formula & symmetry & theory & shear modulus [GPa] & Young's modulus [GPa] \\
\hline
Co6Sn2B & Fm-3m & r2SCAN meta-GGA & 60 & 161 \\
lead iron selenide Pb31FeSe32 & Fmm2 & r²SCAN+rVV10 & 28 & 72 \\